First-principles data

We ran r2SCAN meta-GGA on Lu15ScO24 in C2 (remark: signs depend on the cell's orientation) and found that its e34 coefficient is -0.03 C m⁻² and its e36 coefficient is 0.00 C m⁻².
When electron carriers in W3MoSe4S4 in P-6m2 is calculated with r2SCAN + spin-orbit coupling (remark: The undoped crystal's own electrons and holes change the coefficient by 10 μV/K or more up to 10¹⁹ per cm³ at 900 K, and the second set's often at heavier doping and lower temperature too. Those values hang on the gap, and on giving electrons and holes the same relaxation time. r2SCAN usually makes a gap too narrow. HSE06 gives these bands a gap of 0.96 eV), the absolute Seebeck coefficient S(T = 600 K) at doping level N = 1e+18 cm⁻³ is -575 μV/K, the absolute Seebeck coefficient S(T = 600 K) at doping level N = 1e+19 cm⁻³ is -381 μV/K, the absolute Seebeck coefficient S(T = 600 K) at doping level N = 1e+20 cm⁻³ is -190 μV/K and the absolute Seebeck coefficient S(T = 600 K) at doping level N = 1e+21 cm⁻³ is -77 μV/K.